With r2SCAN, we obtain for a nickel atom occupying an aluminum lattice site (Ni_Al) in TaIr₃Al₂ in P4/mmm (1 of 8 replaced) a substitution energy of 2.5 eV.
With PBEsol, we obtain for a ruthenium atom occupying an aluminum lattice site (Ru_Al) in beta-aluminium titanate (1 of 12 replaced) a substitution energy of 6.8 eV.
With AM05, we obtain for a thallium atom occupying an indium lattice site (Tl_In) in MgIn₂Ga₂ in P4/mbm (1 of 12 replaced) (remark: doubtful: it includes the strain energy of another functional's geometry) a substitution energy of 0.2 eV.
With PBEsol, we obtain for a carbon atom occupying a selenium lattice site (C_Se) in wurtzite cadmium selenide in P6₃mc (1 of 18 replaced) (remark: doubtful) a substitution energy of 6.1 eV.
With r2SCAN+D3(BJ), we obtain for a tin atom occupying a zinc lattice site (Sn_Zn) in LaAu₄ZnAl₂ in R3̄m (1 of 4 replaced) (remark: doubtful) a substitution energy of 1.2 eV.
Calculations on a tellurium atom occupying a bismuth lattice site (Te_Bi) (site 1 of 2) in BiAs₂S₄ in P1 (1 of 4 replaced) with SCAN+rVV10 (remark: doubtful: it includes the strain energy of another functional's geometry) yield a substitution energy of 1.5 eV.
With MS0, we obtain for a chromium atom occupying a silver lattice site (Cr_Ag) in 2H-silver aluminum oxide (1 of 8 replaced) (remark: doubtful: it includes the strain energy of another functional's geometry) a substitution energy of -0.6 eV.
With PET-OMAD-S (machine-learned potential), we obtain for a phosphorus atom occupying a carbon lattice site (P_C) (site 2 of 2) in Hf₅C₃Sn₂ in C2/m (1 of 9 replaced) a substitution energy of 0.4 eV.
With PET-OMat-S (machine-learned potential), we obtain for a bismuth atom occupying a tellurium lattice site (Bi_Te) (site 2 of 6) in CsSiTe₃ in Cc (1 of 24 replaced) a substitution energy of 0.8 eV.
Calculations on a germanium atom occupying a tin lattice site (Ge_Sn) in SnB₂O₃F₂ in P31m (1 of 8 replaced) with vdW-DF (remark: doubtful: it includes the strain energy of another functional's geometry) yield a substitution energy of 0.7 eV.
With r2SCAN, we obtain for a tungsten atom occupying a niobium lattice site (W_Nb) in Cu₃Nb₂O₈ in P1̄ (1 of 4 replaced) (remark: not the ground state; doubtful) a substitution energy of 1.6 eV.
Calculations on a bismuth atom occupying a tellurium lattice site (Bi_Te) in a sheet of Ag₂TeI₆ (1 of 4 replaced) with r2SCAN+SOC yield a substitution energy of -0.9 eV.